DFT results

When Cd on the Ti site (Cd(Ti)) in AgTi2 (I4/mmm) (1 in every 18 substituted) is calculated with DFT (r2SCAN), the density of states within about 0.4 eV of the Fermi energy is 0.699 states/eV per atom.
We ran DFT (PBEsol) on MoRu2Si3Zr3 (Amm2) and found that its density of states within about 0.4 eV of the Fermi energy is 0.388 states/eV per atom.
We ran DFT (LDA) on SrCaGa4 (F-43m) and found that its density of states within about 0.4 eV of the Fermi energy is 0.468 states/eV per atom.
We ran SCAN+rVV10 on a neutral P vacancy (V(P)) in Au2Ca2PSb (P3m1) (24-atom supercell) (remark: doubtful) and found that its density of states within about 0.4 eV of the Fermi energy is 0.170 states/eV per atom.
We ran r2SCAN+rVV10 on Sb on the S site (Sb(S)) in Mo3NbSSe7 (P3m1) (1 in every 4 substituted) and found that its density of states within about 0.4 eV of the Fermi energy is 0.287 states/eV per atom.
When La6NS2Se3 (C2/m) is calculated with BEEF-vdW, the density of states within about 0.4 eV of the Fermi energy is 0.517 states/eV per atom.
We ran DFT (LDA) on Co2Ga2Sn (P-3m1) and found that its density of states within about 0.4 eV of the Fermi energy is 0.691 states/eV per atom.
When a neutral Pd vacancy (V(Pd)) (site 1 of 2) in Ge7Ni12Pd2 (P-6) (42-atom supercell) is calculated with r2SCAN+rVV10, the density of states within about 0.4 eV of the Fermi energy is 0.428 states/eV per atom.
We ran AM05 on O on the C site (O(C)) in Nb2C (diniobium carbide) (P-3m1) (1 in every 9 substituted) and found that its density of states within about 0.4 eV of the Fermi energy is 0.467 states/eV per atom.
We ran hybrid DFT (HSE06) on B2 AlIr and found that its density of states within about 0.4 eV of the Fermi energy is 0.182 states/eV per atom.
We ran SG4 on a neutral Zr vacancy (3-fold site) in Zr3InN2 (P63/mmc) (36-atom cell) and found that its density of states within about 0.4 eV of the Fermi energy is 0.428 states/eV per atom.
When Mo on the Ti site (Mo(Ti)) in C6Ti2V3Zr (C2/m) (1 in every 4 substituted) is calculated with DFT (PBEsol) (remark: doubtful: it relaxed to a cell whose proportions differ from the given one's by over 8%), the density of states within about 0.4 eV of the Fermi energy is 0.420 states/eV per atom.
As measured, CoPt (CuAuI type, P4/mmm) has an ordered moment of 1.6 μB (for Co, atomically ordered). We ran hybrid DFT (HSE06) on CoPt (P-1) and found that its density of states within about 0.4 eV of the Fermi energy is 0.299 states/eV per atom, its spin polarization near the Fermi level is -20.26 % and its maximum site-projected spin moment is 2.287 μ_B.
When a neutral Ni vacancy (V(Ni)) in AgCuNiSn (R-3m) (32-atom supercell) is calculated with HSEsol, the density of states within about 0.4 eV of the Fermi energy is 0.306 states/eV per atom.
We ran hybrid DFT (HSE06) on N on the C site (N(C)) (site 5 of 6) in C6Mo3Si2Ti (P3m1) (1 in every 24 substituted) (remark: doubtful: the cells may differ in a second way, such as a distortion that only some of them made, so their differences needn't come from the stated change) and found that its density of states within about 0.4 eV of the Fermi energy is 0.282 states/eV per atom.
We ran optB88-vdW on a neutral interstitial B atom (B(i)) in O4PtRu (P21/c) (24-atom supercell) and found that its density of states within about 0.4 eV of the Fermi energy is 0.408 states/eV per atom.